First-principles data

## decomposition of chemisorbed or physisorbed SiFI2 to surface-bound SiI2 and F on Co/Si-terminated CoSi(100)
optB88-vdW//rev-vdW-DF2 results
remark: not checked against measurements
energy of reaction with all species adsorbed separately: 0.24 eV

## freestanding (-201)-oriented film of θ-phase Al2O3 (C2/m, 6 cation layers thick), indexed on a 11.8 × 2.9 × 5.6 Å cell, bare
r2SCAN+rVV10 results
remark: not checked against measurements
surface stress σs parallel to the 2.90 Å side of the cell (+ tensile, − compressive): -4.00 N/m
diagonal component of the surface stress tensor perpendicular to the 2.90 Å lattice vector (tension taken as positive): -1.57 N/m
shear surface stress along the 2.90 Å cell edge (absolute value): 0.00 N/m

## (0001) surface of β-Si3N4 bearing 6.0 Si-H bonds and 6.0 NH groups per square nanometer, reaction Si-H* + BuSH → Si-SBu* + H2 (BuSH = butanethiol), 1.50 nm² cell
HSE06-D3(BJ)//r2SCAN+rVV10 results
remark: r2SCAN+rVV10 missed its lab check on barriers
ΔE‡ (from the adsorbed state): 2.08 eV
energy of the transition state with respect to the separated reactants: 1.41 eV

## adsorbed CO on the (0001) surface of ruthenium, 1.02 nm² cell
rev-vdW-DF2 results
mean adsorption energy per adsorbate at 1.0 per nm² (negative values mean binding): -2.03 eV
mean adsorption energy per adsorbate at 3.9 per nm² (negative values mean binding): -2.01 eV
mean adsorption energy per adsorbate at 5.9 per nm² (negative values mean binding): -1.98 eV
mean adsorption energy per adsorbate at 7.9 per nm² (negative values mean binding): -1.94 eV
mean adsorption energy per adsorbate at 9.8 per nm² (negative values mean binding): -1.91 eV
mean adsorption energy per adsorbate at 11.8 per nm² (negative values mean binding): -1.88 eV

## amorphous multicomponent oxide with In, Ga and Zn cations in a mole ratio of 2:2:1, In atom (with a share of the trapped electrons; neighbours O at 2.11, 2.16 and 2.34 Å; nearest metal Ga at 2.65 Å; 2.75 Å from the defect) at interstitial H (charge -1; as a hydroxyl; nearest metals Ga at 2.3 Å, In at 2.5 Å, In at 2.7 Å, In at 2.9 Å and Zn at 3.2 Å)
r2SCAN ΔSCF results
remark: not checked against measurements; a learned potential made the glass; metals trap two of the electrons, and in HSE06 such forms are almost never as stable as charge +1; without the cell's charged background, about 0.2 eV higher per unit of positive charge
core-electron binding energy shift ΔCEBE of In 3d from the In mean in the defect-free film: 0.04 eV

## amorphous multicomponent oxide with In, Ga and Zn cations in a mole ratio of 5:1:6, O atom (bonded to 2 In and 2 Zn; 3.31 Å from the defect) at interstitial H (charge +1; as a hydroxyl; nearest metals In at 2.5 Å, In at 2.7 Å, In at 2.7 Å, Zn at 2.8 Å and Zn at 3.0 Å)
HSE06 on r2SCAN geometries results
remark: such values missed their lab check; a learned potential made the glass; the sign means little, as η is near 1
C_Q(¹⁷O): 2.02 MHz

## perovskite SrSnO3, (111) film at +2% biaxial strain, space group P21/c
r2SCAN+rVV10 results
remark: not checked against measurements
Sn-site ECoN: 6
maximum atomic displacement of Sn relative to its ideal position: 0.00 Å
maximum atomic displacement of O relative to its ideal position: 0.41 Å

## SiHCl2 → SiHCl + Cl (gas phase)
CCSD(T)//ωB97X-D3(BJ) results
remark: not checked against measurements
energy required to break the bond at T = 0 K: 3.29 eV